DFT results

Within PET-OMat-S (machine-learned potential), HgCd2SSe2 in Imm2, #44 (remark: without LO-TO splitting) is found to have a maximum zone-center phonon frequency (no LO-TO splitting) of 251 cm-1.

Within PBE+U, Mn2Ga2O5 in Ima2, #46 is found to have an atomic volume of 11.4 Å³ per atom.

ordered AlP0.5As0.5 in Ima2, #46 was studied in TPSS, where its calculated band gap equals 1.34 eV.

Within RPBE, GeSi2O6 in C2, #5 (remark: doubtful) is found to have a directional harmonic mean hole mass ⟨1/m_h*⟩⁻¹ of 3.540 m_0.

Within HSE06@PBE, ordered Ge0.25Si0.75O2 in C2, #5 (biaxially strained by -2.4% in the (001) plane) is found to have a calculated E_g (direct) of 6.881 eV.

B2NP in P-6m2 was studied in rev-vdW-DF2, where its atomic volume equals 12.4 Å³ per atom.

Within PBEsol, MoSi2-type AlAu2 is found to have an atomic volume of 16.1 Å³ per atom.

Within CHGNet 0.3.0 (machine-learned potential), Pb2ZrTiO6 in R3m (+0.8% biaxial strain in the (0001) plane) is found to have an atomic volume of 14.2 Å³ per atom.